First-principles data

At the r2SCAN level, L21 Co2NbGa shows an avg. Bader charge (Co) of -0.55 e, an avg. Bader charge (Nb) of 1.10 e and an avg. Bader charge (Ga) of 0.00 e.
At the r²SCAN+rVV10 level, orthorhombic Rb8 Sb2 Se1 (space group Immm, #71) shows an electron DOS effective mass of 0.20 mₑ, a 300 K effective density of conduction-band states NC of 2.3e+18 cm⁻³, an energy distance from the lowest conduction band to the next of 1.05 eV, a mh* of 2.6 mₑ, a density-of-states mass md* for holes of 3.1 mₑ and a NV (300 K) of 1.4e+20 cm⁻³.
At the r2SCAN level, tetragonal Er11 Ge4 In6 (space group I4/mmm, #139) shows a nearest-neighbour bond length d(Er–Ge) of 2.78 angstrom, a shortest In–In distance of 2.92 angstrom and a nearest-neighbour bond length d(Er–In) of 3.04 angstrom.
According to r²SCAN+U, orthorhombic Cr1 F6 Sn1 Tl2 (space group Pmmn, #59) has an electron occupation of the 6s subshell per thallium atom of 1.9, a DOS-weighted average of E − E_VBM over occupied Tl 6s states of -5.31 eV, an electron occupation of the 6p subshell per thallium atom of 0.5, a DOS-weighted average of E − E_VBM over occupied Tl 6p states of -5.48 eV, an electron occupation of the 3d subshell per chromium atom of 4.3 and a DOS-weighted average of E − E_VBM over occupied Cr 3d states of -1.70 eV.
According to r2SCAN, triclinic Cu1 F6 Sr1 (space group P-1, #2) has an electron DOS effective mass of 8.3 mₑ, a 300 K effective density of conduction-band states NC of 6e+20 cm⁻³, a separation between the lowest conduction band and the next one of the same spin of 0.54 eV, a mh* of 8.6 mₑ, a density-of-states mass md* for holes of 12 mₑ and a NV (300 K) of 1e+21 cm⁻³.
According to r2SCAN, YMgNiPd (space group F-43m) has an intensity reflection coefficient at 450 nm of 53 %, an intensity reflection coefficient at 550 nm of 58 %, an intensity reflection coefficient at 633 nm of 65 % and an intensity reflection coefficient at 650 nm of 66 %.
According to r2SCAN, tetragonal Fe1 Ge1 Rh4 Zn2 (space group P4/mmm, #123) has an ε2 at 0.5 eV excluding the intraband (Drude) term of 31, an ε2 at 0.75 eV excluding the intraband (Drude) term of 25, an ε2 at 1 eV excluding the intraband (Drude) term of 24, an ε2 at 1.25 eV excluding the intraband (Drude) term of 24, an ε2 at 1.5 eV excluding the intraband (Drude) term of 24 and an ε2 at 2 eV excluding the intraband (Drude) term of 24.
According to r²SCAN+rVV10, orthorhombic Au1 In4 S3 (space group Pmmn, #59) has a DOS at the Fermi level (SOC included) of 0.22 per eV per atom.